First-principles data

At the ωB97M-V/SMD//B3LYP-D4 level, the cleavage of the Si–O bond in the borosilicate glass model cluster Si(OH)₃–OB(OH)₂ by aqueous F⁻ (plus 3 explicit H2O, etchant conc. 1 M, proceeding associatively) (remark: this method missed its lab check) shows an Eel(reactant complex) − Eel(separated reactants) of -70.7 kJ/mol, an electronic energy change from the separated reactants to the first transition state (forming the Si-F bond) of -44.9 kJ/mol, an Eel(adduct intermediate) − Eel(separated reactants) of -76.9 kJ/mol, an electronic energy of TS2 (Si-O bond cleavage) relative to the separated reactants of -36.4 kJ/mol and an electronic energy of the post-reactive complex measured from the reactants at infinite separation of -60.4 kJ/mol.

According to r²SCAN+rVV10, the reaction Si-F + HCl → Si-Cl + HF of one molecule with one Si-F bond in fluorosilicate glass (SiOF) with 7 atomic percent fluorine (model composition Si₃₆F₈O₆₈) (for a single site chosen for its low-energy product, bond length 1.58 Å, the Si under attack bound to 1 F and 3 O and the departing F to 1 Si) (remark: this method missed its lab check on reaction energies; the glass is a bond-switching model) has a G(products) − G(reactants) at 25 °C with the by-product in the gas phase and each gas at 1 bar of 0.51 eV, a G(products) − G(reactants) at 400 °C with the by-product in the gas phase and each gas at 1 bar of 0.51 eV and a G(products) − G(reactants) at 900 °C with the by-product in the gas phase and each gas at 1 bar of 0.51 eV.

At the r²SCAN+rVV10 level, wurtzite ZnO doped with In (4.17% of cation sites), charge-compensated by cation vacancies (2.08% of cation sites) (fully relaxed, one Zn₄₅In₂O₄₈ SQS, uniform switching through the layered hexagonal (P6_3/mmc) structure) shows a volume per cation site (TS) of 22.66 Å³, a (c/a)_TS of 1.301 and a calculated VBM–CBM gap (at the transition state) of 1.2 eV.

At the PBEsol level, Al2O3 (R-3c) (corundum-type structure, in compression along [2-1-10], other stresses relaxed) shows a true compressive stress at 12% compression of 41.1 GPa, a true compressive stress at 13% compression of 41.7 GPa and a true compressive stress at 13.5% compression of 41.0 GPa.

According to LAK on r²SCAN geometries, an In atom (bonded to 6 O; 3.19 Å from the defect) at interstitial H (charge -1; as a hydroxyl; nearest metals In at 2.6 Å, In at 2.6 Å, In at 3.2 Å, Ga at 3.2 Å and In at 3.3 Å) in amorphous In-Ga oxide (In:Ga = 3:1) (remark: such values missed their lab check, which had only other elements; a learned potential made the glass; it may ionize in a larger cell; metals trap two of the electrons, and in HSE06 such forms are almost never as stable as charge +1) has a quadrupole coupling constant C_Q of ¹¹⁵In of -182 MHz.

According to r²SCAN+rVV10, one Ag atom on free-standing monolayer 1H-MoS2 with one Mo vacancy (at the transition state for passing through) has a ΔE_def(sheet) of 0.37 eV.

At the ωB97X-D3(BJ) level, gaseous NSi2H6⁺ (singlet, rearranged, cation of: disilylaminyl radical) shows a shortest Si–H interatomic distance of 1.464 Å and a shortest Si–N interatomic distance of 1.634 Å.

At the harmonic transition-state theory on r²SCAN+rVV10//rev-vdW-DF2 level, W(CH₂)(a) → W(a) + CH₂(a) on the (110) face of tungsten (remark: the same calculation in rev-vdW-DF2 missed its lab check on barriers) shows a log10 of the forward rate constant in s⁻¹ at 200 °C of 10.6, a log10 of the forward rate constant in s⁻¹ at 300 °C of 11.0, a log10 of the forward rate constant in s⁻¹ at 400 °C of 11.2 and a log10 of the backward rate constant in site⁻¹ s⁻¹ at 300 °C and unit coverages of 7.5.

At the rev-vdW-DF2 level, solid C4H14N2Si2 (SMILES CN(C)N1[SiH2]CC[SiH2]1) (molecular crystal, SG P21/c, 4 f.u./primitive cell) (remark: this method missed its lab check on differences between like compounds; probably too high, as the crystal has no thermal expansion or disorder) shows a ΔS_sub(298 K, 1 bar) of 204 J/(mol K).

At the harmonic transition-state theory on r²SCAN+rVV10//rev-vdW-DF2 level, the reaction cyclo[CH(O)CHCHCHCH]* → CHCHCHCHCHO* on Ni(111) (remark: the same calculation in rev-vdW-DF2 missed its lab check on barriers) shows a log10 of the forward rate constant in s⁻¹ at 200 °C of 8.7, a log10 of the forward rate constant in s⁻¹ at 300 °C of 9.5, a log10 of the forward rate constant in s⁻¹ at 400 °C of 10.1 and a log10(k_rev/s⁻¹) at 300 °C of 5.6.

At the PBEsol level, gadolinium–titanium co-doped tetragonal ZrO₂ (P42/nmc), on 12.5% and 6.25% of cation sites respectively, with 3.12% of O sites vacant as compensation (fully relaxed, single Zr₂₆Gd₄Ti₂O₆₂ SQS) (remark: not checked against measurements; the tetragonal cell has distorted in this method; 4f levels left out) shows a calculated VBM–CBM gap (counting any defect levels) of 3.2 eV.

According to rev-vdW-DF2, acetone adsorbed on bare β-Mo2N(001) (non-dissociative adsorption, θ = 0.69 nm⁻²) (remark: the same calculation in r2SCAN+rVV10 missed its lab check; the surface is metastable, as it has a lower form) has an electronic adsorption energy ΔE_ads, exothermic negative of -1.66 eV.